DFT results

crystal & space group & system & theory & remark & result \\
\hline
calcium disilicide & No. 166 & vacant Si site (Va_Si), Wyckoff multiplicity 6, site symmetry 3m, lowest-energy configuration found & RPBE + dilute-defect thermodynamics & the same calculation in r2SCAN missed its lab check on diffusion in compounds & effective defect formation energy E_f,eff from the local Arrhenius slope of concentration at 300 °C, stoichiometric compound 0.81 eV; apparent defect formation energy at 300 °C, 0.2 at.% excess Ca 0.00 eV; apparent defect formation energy at 300 °C, 0.2 at.% excess Si 1.22 eV \\
wz-AlN with a cation-site Sc concentration of 16.7% & - & (0001) growth plane, -2% biaxial strain, disorder represented by a single quasi-random Al40Sc8N48 supercell & r2SCAN & not checked against measurements & a lattice parameter 3.120 Å; lattice constant c 5.087 Å \\
symmetric [1-10] tilt boundary Σ19 (116) with Ru solute in its core in body-centred cubic Mo & - & substituted for Mo, areal solute concentration 3.27 atoms/nm² & r²SCAN + Landauer transport & this method missed its lab check on pure metals' clean boundaries; may not be converged & solute-induced increase in specific grain boundary resistance -0.083 fΩ m²; RA 0.768 fΩ m²; electron reflection coefficient R (mean) 48.8 %; Landauer conductance divided by cross-sectional area 0.6347 ×10¹⁵ S/m² \\
low-density amorphous InGaZnO4 (5.24 g/cm³) & - & In atom (bonded to 6 O; 3.07 Å from the defect) at interstitial H (charge -1; as H on metal; nearest metals Zn at 1.7 Å, Zn at 1.8 Å, In at 3.1 Å, In at 3.4 Å and Zn at 3.7 Å) & r2SCAN & not checked against measurements; a learned potential made the glass; the structure isn't a minimum in HSE06; usually not the lowest form at this charge; includes a lasting rearrangement of the glass; without the cell's charged background, about 0.2 eV higher per unit of positive charge; with the core hole its sign may differ & In 1s binding energy shift in the initial-state approximation, relative to the In mean in the pristine film -0.11 eV; initial-state In 1s core-level binding energy shift relative to the same atom in the defect-free structure -0.05 eV \\